First-principles data

With DFT (r2SCAN), we obtain for Ca$_2$Rh$_5$B$_4$ in Fmmm, #69 a ΔE$_f$ of -0.69 eV/atom. Calculations on Mn$_2$RuGe in F$\bar{4}$3m, #216 with DFT (r2SCAN) yield a ΔE$_f$ of -0.22 eV/atom. With DFT (PBEsol), we obtain for Ta2Cu in I4/mcm a ΔE$_f$ of 0.03 eV/atom. With DFT (r2SCAN), we obtain for Ca$_4$MnO$_6$ in R$\bar{3}$c, #167 a ΔE$_f$ of -2.95 eV/atom. Calculations on Au$_3$HfTe$_4$ in C2/m, #12 with DFT (r2SCAN) yield a ΔE$_f$ of -0.29 eV/atom. Calculations on chalcopyrite AgAlS$_2$ with r2SCAN+rVV10 yield a ΔE$_f$ of -0.90 eV/atom. With DFT (r2SCAN), we obtain for MgAg$_6$Al$_3$ in P2$_1$/m, #11 a ΔE$_f$ of -0.07 eV/atom. With DFT (r2SCAN), we obtain for SrSnGeO5 in C2/c a ΔE$_f$ of -2.29 eV/atom. Calculations on Ga2SiSe in I-42d with r2SCAN+rVV10 yield a ΔE$_f$ of -0.30 eV/atom. With DFT (r2SCAN), we obtain for WMo$_2$ in Fmmm, #69 a ΔE$_f$ of 0.00 eV/atom. Calculations on LaCu$_2$Sn$_2$ in P4/nmm, #129 with DFT (r2SCAN) yield a ΔE$_f$ of -0.50 eV/atom. Calculations on Hf$_2$TiN$_2$ in C2/m, #12 with DFT (r2SCAN) yield a ΔE$_f$ of -1.64 eV/atom. Calculations on Ti$_3$Ga$_3$C$_5$ in P6$_3$/mmc, #194 with DFT (r2SCAN) yield a ΔE$_f$ of -0.24 eV/atom. Calculations on InTaO$_4$ in C2/c, #15 with DFT (r2SCAN) yield a ΔE$_f$ of -2.55 eV/atom. With r2SCAN+D4, we obtain for Y$_3$C in Immm, #71 a ΔE$_f$ of -0.27 eV/atom. Calculations on BaHg$_2$Bi in Fm$\bar{3}$m, #225 with r2SCAN+rVV10 yield a ΔE$_f$ of -0.58 eV/atom.